First-principles data

When Ni on Ti's site in anatase TiO2 [I41/amd] (charge +2, spin 1, about C2 symmetry, nucleus: Ni with 6 O at 1.84 to 1.86 Å, part of the defect, 1.84 Å from the atom with the most spin) is calculated with PBEsol on HSE06 geometries (remark: transition-metal guests' couplings missed their lab check; a lower, rearranged state exists), the isotropic ⁶¹Ni hyperfine coupling a is 18.7 MHz and the axial ⁶¹Ni hyperfine coupling b (A∥ = a + 2b) is 12.8 MHz.